DFT results

With one-shot HSE06 on r²SCAN+rVV10 orbitals and geometries, we obtain for a free-standing (111) film of 5 cation layers cut from polar orthorhombic (Pca21) Hf0.5Zr0.5O2 (polar axis c, Hf and Zr in alternate planes, with 4 × (O added as a peroxide) on each face per 45 Å² cell) (remark: not checked against measurements; includes the effect of the field from its faces' net charge) a surface excess energy per unit area relative to the parent crystal and gaseous O2 at 0 K, averaged over both sides of 2.313 J/m2, a ΔE vs. bulk m-phase (P21/c) and free O2 at 0 K of 721.5 meV per cation and an adsorption energy per O atom as peroxide, relative to the bare film and O2 (negative if favorable) of 0.721 eV. Calculations on a free-standing (011) film of 6 cation layers cut from polar orthorhombic (Pca21) HfO2 (polar axis c, bare) with HSE06 on r²SCAN+rVV10 geometries (remark: not checked against measurements; includes the effect of the field from its faces' net charge; it may have no barrier to the lower form; only metastable) yield a slab energy in excess of the bulk crystal divided by the total area of both surfaces of 1.795 J/m2 and an E − E(bulk monoclinic P21/c) of 766.0 meV per cation. With PBEsol on r²SCAN+rVV10 geometries, we obtain for a freestanding (101)-oriented nonpolar Pbcn ZrO2 thin film with a thickness of 12 cation layers (indexed on a 5.0 × 5.6 × 5.2 Å cell, bare) (remark: not checked against measurements; the Pbcn crystal isn't quite a minimum; the film left that phase as it relaxed, and what it became depends on the search) a slab energy in excess of the bulk crystal divided by the total area of both surfaces of 0.897 J/m2, an E − E(bulk monoclinic P21/c) of 348.8 meV per cation and an absolute value of the vacuum-level discontinuity across the film of 0.00 eV.